Ca-Sc-Pd compound CaScPd₆ in P4/mmm, #123 | DFT (r2SCAN) | Ca 3d PDOS at E_F (states/eV/Ca atom): 0.35 | Sc 3d PDOS at E_F (states/eV/Sc atom): 0.51 | Pd 4d PDOS at E_F (states/eV/Pd atom): 0.60